Computed values

At the PBE0-D3(BJ)//ωB97X-D3(BJ) level, the gas-phase ion-pair formation e⁻ + PhCN → C7H4N⁺ (SMILES N#Cc1[c]cccc1) + H⁻ + e⁻ (parent molecule: benzonitrile) (remark: not checked against measurements) shows a thermochemical threshold at 0 K of 13.19 eV.
According to PBE0-D3(BJ)//ωB97X-D3(BJ), the electron-induced dipolar dissociation of gaseous Mo(NH2)2 into Mo(NH2)⁺ and NH2⁻ (remark: not checked against measurements) has a thermochemical threshold at 0 K of 9.76 eV.